With r²SCAN on r²SCAN+rVV10 geometries, we obtain for a surface Al atom (bonded to 9 Al, and to Al of the adsorbate; 0.1 Å above the adsorbate-free surface's top heavy atom) beside the adsorbed product of the step AlMe3 → AlMe2* + Me* on clean (111) surface of aluminum (at a coverage of 0.91/nm²) (remark: the product may have lower forms) a Bader charge on Al in the ground state of -0.08 e and a net Bader charge of the core-ionized aluminum atom, core-hole charge included of -1.50 e.